Computed values

α-AlF3(01-12) with one extra AlF3 formula unit, added Al atom (originally bonded to 5 F) carrying 2 CF3COO (the surface has 2 F fewer), 1.92 nm² cell / r2SCAN+rVV10 / Bader charge q of the aluminum atom 2.63 e / summed ligand Bader charge -1.73 e / Al atom outward displacement 0.49 Å / shortest bond distance from the Al atom to the surface 1.79 Å / residual coordination number of the Al atom to the surface 2
bare alpha-Al2O3(0001), top Al atom (originally bonded to 3 O) carrying 3 Cl and 1 PEt3 (the surface has 3 H on its O atoms), 1.37 nm² cell / r2SCAN+rVV10 (remark: a state may be metastable) / Bader charge q of the aluminum atom 2.44 e / summed ligand Bader charge -2.42 e / Al atom outward displacement 2.09 Å / shortest bond distance from the Al atom to the surface 1.78 Å / residual coordination number of the Al atom to the surface 1
unterminated diamond(001) surface in its 2×1 reconstruction, neutral Al atom on C's site, 1.01 nm² cell / r2SCAN+rVV10 / Bader charge of the Al atom in the top atomic layer 2.23 e / Bader charge of the Al atom (in the third atomic layer (between the dimer rows)) 2.41 e